Computed values

dicopper antimonide [P63/mmc] / DFT-LDA / formation energy: 0.2 eV/atom [experiment: Cu2Sb (γ, P4/nmm): formation enthalpy -12.6 kJ/mol]